{"formula": "AgAuO", "sg": "#123", "case": "2.5 GPa", "xc": "PBE", "average volume per atom [Å3/atom]": 16}
{"formula": "ordered InP0.25As0.75", "sg": "#121", "xc": "GFN1-xTB (tight binding)", "average volume per atom [Å3/atom]": 28}